Simulation summary

Calculations on KPb2Rb3Zn2 (Pm) (-2.25% biaxial strain parallel to (001), zero out-of-plane strain) with r2SCAN yield a mh* (harmonic average over directions) of 1.196 m0, a strain-induced change in total energy of 4.065 meV atom⁻¹ and a mean in-plane stress (negative in compression) of -0.703 GPa. Calculations on AgCaFTe (P4/nmm) (uniaxial [001] strain of -1%) with HSE06 (remark: doubtful) yield a mh* (harmonic average over directions) of 0.581 m0. With rVV10, we obtain for C2N2Te3 (Pnma) (pressure: 1 GPa) a mh* (harmonic average over directions) of 0.639 m0. With GFN1-xTB (tight binding), we obtain for CN4Si2 (Aea2) (uniaxial [010] strain of -1%) a mh* (harmonic average over directions) of 2.712 m0, a strain-induced change in total energy of 0.952 meV atom⁻¹ and a uniaxial stress (+ tensile, − compressive) of -2.119 GPa.